First-principles data

HSE06 hybrid DFT gives a neutral gallium vacancy in YRu2Ga2C in P4/mmm, No. 123 (24-site supercell, all Δμ = 0 relative to the elemental phases) (remark: doubtful: it includes the strain energy of another functional's geometry) a defect formation energy of 1.44 eV. r2SCAN meta-GGA gives a neutral tin vacancy (site 1 of 4) in SnSi2 in Pm, No. 6 (Sn-rich case, periodic cell with 24 atoms) a defect formation energy of 2.12 eV. MACE-MPA-0 (machine-learned potential) gives a neutral S-on-Ag antisite in NaAgGa2S4 in I-4 (32-atom cell, from the pure elements) a defect formation energy of 1.60 eV. r2SCAN meta-GGA predicts that a neutral tellurium antisite on the sodium site in Rb5NaO2Te in P4/mmm, No. 123 (36-site supercell, all Δμ = 0 relative to the elemental phases) has a defect formation energy of -0.49 eV.